DFT results

compound & space group & case & theory & remark & work function [eV] \\
\hline
rhombohedral InCu2Ag2 & R-3m & (10-11) slab, thickness t = 10.0 Å & DFT-LDA & - & 4.2 \\
Pt2Ag & - & (11-20) film, about 12 Å thick ({110} on the underlying cubic axes), with Cu for the outermost Ag & r²SCAN & - & 5.0 \\
tetragonal Al3Ru & P42/mnm & (001) slab, thickness t = 9.8 Å & HSEsol & - & 3.9 \\
AgInBi & Immm & (001) surface, 11.7 Å film & r²SCAN & - & 4.3 \\
SrCuZnGe2 & - & (100) film, about 9 Å thick (on the ordered crystal's own axes), with In for the outermost Zn & r²SCAN & - & 3.8 \\
Sc3Cu4Si2 & P-62m & (10-10) surface, 11.0 Å film & GGA-PBEsol & - & 3.6 \\
tetragonal NiPdFe2 & I4/mmm & (100) slab, thickness t = 9.0 Å & GGA-PBEsol & - & 4.7 \\
tetragonal Fe3Ti2Zr & P4/mmm & (110) slab, thickness t = 6.3 Å & BEEF-vdW & doubtful & 4.4 \\